First-principles data

Compound, Case, Theory, Remark, "log10 of the net rate per site in s⁻¹ at 150 °C, ignoring competing reactions", "log10 of the net rate per site in s⁻¹ at 250 °C, ignoring competing reactions", "log10 of the net rate per site in s⁻¹ at 350 °C, ignoring competing reactions"
amorphous SiO₂ with 4.1 OH per 100 Å² of surface, "reaction Ru(tmm)(CO)3 → Ru(tmm)(CO)2* + CO (Ru(tmm)(CO)3 = tricarbonyl(trimethylenemethane)ruthenium) at a full inhibitor layer of phenylphosphonic acid (bound by PhPO3H2 + OH* → PC6H6O3* + H2O; 3.4 per nm²), 1.45 nm² supercell, gas pressure 10 Pa", transition-state theory on HSE06-D3(BJ)//r²SCAN+rVV10, "not checked against measurements; from a constrained structure, not a true saddle; one patch of a glass that a learned potential made; the final products' energy is unknown; the slab has a lower form; with estimated vibrations", -72.7, -59.1, -49.9
clean TiN(100), "reaction [C4H3S]* + Mo(CO)6 → [C4H3S]Mo(CO)5* + CO at a full inhibitor layer of thiophene (bound by thiophene → C4H3S* + ½ H2; 3.9 per nm²), less one molecule per cell,, 1.78 nm² supercell, gas pressure 10 Pa", transition-state theory on r²SCAN+rVV10, "not checked against measurements; from a constrained structure, not a true saddle; with estimated vibrations", -10.7, -9.1, -7.9
amorphous HfO₂ with 6.7 OH per 100 Å² of surface, "reaction [C4H9S]* + GaMe3 → Me* + [C4H9S]GaMe2 (GaMe3 = trimethylgallium) at a full inhibitor layer of butanethiol (bound by BuSH + OH* → C4H9S* + H2O; 3.3 per nm²), less one molecule per cell,, 1.19 nm² supercell, gas pressure 10 Pa", transition-state theory on rev-vdW-DF2//r²SCAN+rVV10, not checked against measurements; no saddle was found; one patch of a glass that a learned potential made; the products lie above the transition state; with estimated vibrations, -13.8, -10.0, -7.5
bare Ru(0001) surface, "reaction Ru(acac)3 → C15H20O6Ru* + H* (by C-H scission; Ru(acac)3 = tris(acetylacetonato)ruthenium) at a full inhibitor layer of butanethiol (bound by BuSH → C4H9S* + ½ H2; 5.7 per nm²), 1.57 nm² supercell, gas pressure 10 Pa", transition-state theory on optB88-vdW//r²SCAN+rVV10, "not checked against measurements; a surface atom is drawn up, over an unknown barrier; from a constrained structure, not a true saddle; the final products' energy is unknown; with estimated vibrations", -39.7, -33.4, -29.1